Calculated properties

BaNiGe (#62) by GGA-PBEsol => ΔEf -0.46 eV atom⁻¹
KTlIn2F4 (#6) by PET-MAD-S 1.6 (machine-learned potential) => ΔEf -2.14 eV atom⁻¹
BaCu2O2 (#141) by r²SCAN => ΔEf -1.52 eV atom⁻¹
Na3TiCo2O6 (#12) by GGA-PBEsol (remark: doubtful) => ΔEf -1.77 eV atom⁻¹
yttrium orthoaluminate (#62) by DFT-LDA (remark: doubtful: it includes the strain energy of another functional's geometry) => ΔEf -3.73 eV atom⁻¹ [experiment: formation enthalpy -1813.4 kJ/mol (perovskite, 298 K)]
CdTlPSe (#160) by WC (remark: doubtful: it includes the strain energy of another functional's geometry) => ΔEf -0.17 eV atom⁻¹
Zr5TiN6 (P-3m1) by r²SCAN => ΔEf -1.92 eV atom⁻¹
SrAuSn (#129) by r²SCAN => ΔEf -0.67 eV atom⁻¹
TiIrCuAl (#216) by HSE (remark: doubtful: it includes the strain energy of another functional's geometry) => ΔEf -0.76 eV atom⁻¹
Cs4Au4Se2TeS (#44) by vdW-DF3-opt1 => ΔEf -0.76 eV atom⁻¹
Sc2Pt3Zn (#164) by r²SCAN+SOC => ΔEf -1.06 eV atom⁻¹
CaLiAl (#189) by PET-OMat-S (machine-learned potential) (remark: doubtful: it relaxed to a cell whose proportions differ from the given one's by over 8%) => ΔEf -0.06 eV atom⁻¹